an O vacancy with added H and F near the interface of HfO2/SiO2 on Si(001), 0.1 Å into the amorphous SiO2 from interface 1, the upper (001) face of Si against SiO2 by r2SCAN meta-GGA (remark: one site in one model; not checked against measurements) → passivation energy with atoms taken from or released to H2 and F2 molecules, EF at mid-gap of Si (negative exothermic) -4.19 eV, passivation reaction energy (negative if exothermic) from HF (Fermi level at mid-gap of Si) -1.37 eV